Computed values

compound  case  functional  e²qQ/h for ²⁵Mg [MHz]  η  spin density integrated over the atom's Voronoi cell [electrons]  integrated d spin density inside the atomic PAW sphere [electrons]
rock-salt MgO  Zr_Mg center, charge 0, spin 1, about D4h symmetry, nucleus: Mg with 6 O at 2.10 to 2.13 Å, 3.0 Å from the atom with the most spin, mean of 8 alike  hybrid DFT (HSE06)  1.28  0.31  0.018  0.002